[HSE06 on r²SCAN geometries] amorphous InGaZnO_x (In/Ga/Zn molar ratio 2/2/1), O atom (bonded to 1 In and 2 Ga at 1.85 to 2.11 Å) (the higher in coupling of 2 such), defect-free, quenched sample 5 (remark: such values missed their lab check; a learned potential made the glass): C_Q(¹⁷O) = 6.34 MHz